DFT results

Task: estimate the HSE06 result for FeAsTe (P2$_1$/c).
Answer: d$_{min}$(Te–first shell) 2.561 Å and longest Te bond length in the first coordination shell 2.658 Å

Task: estimate the r2SCAN result for BaCaCu (I4mm).
Answer: ρ(300 K) 41.1 μΩ cm

Task: estimate the HSE06+D3(BJ) result for 4Ha-TaSe$_2$.
Answer: average DOS within approximately ±0.4 eV of the Fermi level 0.545 states/eV per atom

Q: What does PBEsol give for Li$_3$As (Pm$\bar{3}$n)?
A: The computed smallest valence-to-conduction band gap at the same k-point is 0.886 eV.

Task: estimate the PBEsol result for CsOsF6 (R-3m).
Answer: single-crystal elastic constant C44 3.11 GPa, max. atomic spin moment m$_s$ 1.587 Bohr magnetons, polycrystalline Poisson's ratio ν (Hill average) 0.311, polycrystalline P-wave velocity 2.045 km/s, polycrystalline shear wave velocity 1.071 km/s and Debye temperature (elastic) 134.1 K

Q: What does r2SCAN give for LiAgAl2Se4 (I-42m) (+1.8% shear strain between [110] and [001])?
A: The total (electronic + ionic) dielectric constant is 7.6.

Task: estimate the SevenNet-0 (machine-learned potential) result for Sc$_2$CuSn (P4/mmm) (remark: doubtful: it relaxed to a cell whose proportions differ from the given one's by over 8%).
Answer: single-crystal elastic constant C44 16.66 GPa, polycrystalline Poisson's ratio ν (Hill average) 0.421, polycrystalline P-wave velocity 4.267 km/s, polycrystalline shear wave velocity 1.571 km/s and Debye temperature (elastic) 194.9 K

Task: estimate the SevenNet-l3i5 (machine-learned potential) result for RuPtAgAl (F$\bar{4}$3m).
Answer: ΔH$_f$ -0.18 eV atom⁻¹

Q: What does HSE06 give for InSbO$_3$ (R3m) (at 4.5 GPa)?
A: The computed band-gap energy is 4.66 eV.

Q: What does WC give for SrCa$_2$Mg$_6$N$_6$ (P$\bar{3}$1m) (remark: doubtful: it includes the strain energy of another functional's geometry)?
A: The ΔH$_{mix}$ relative to SrMg$_2$N$_2$ (P$\bar{3}$m1) and CaMg$_2$N$_2$ (P$\bar{3}$m1) is 8.525 meV atom⁻¹.

Task: estimate the r2SCAN+SOC result for Li$_2$HfZnIn$_2$ (I4mm).
Answer: ΔH$_f$ -0.26 eV atom⁻¹

Q: What does r2SCAN give for cubic BaZrO$_3$?
A: The total (electronic + ionic) dielectric constant is 53.8.
Measurements on it find a static permittivity of 43 (cubic perovskite).

Task: estimate the PET-OMat-S+D3(BJ) (machine-learned potential) result for Rb$_2$HgO$_2$ (I4/mmm) (-2% biaxial strain in the (110) plane).
Answer: κ$_l$,avg (300 K) 1.980 W m-1 K-1, κ$_L$ perpendicular to c at 300 K 1.544 W m-1 K-1, lattice contribution to the c-axis thermal conductivity at 300 K 2.853 W m-1 K-1 and isotopically pure lattice thermal conductivity κ$_{pure}$ at 300 K, averaged over x, y and z 1.986 W m-1 K-1

Q: What does SG4 give for AcLaTl$_2$SeS$_3$ (Pm)?
A: The volume per atom is 29.6 Å³ per atom.

Q: What does EAM (force field) give for Ti$_3$Mo$_2$Co (P4/mmm) (remark: without LO-TO splitting)?
A: The highest Γ-point phonon frequency is 260 cm-1.

Q: What does r2SCAN give for CdInPSe (R3m)?
A: The volume per atom is 27.2 Å³ per atom.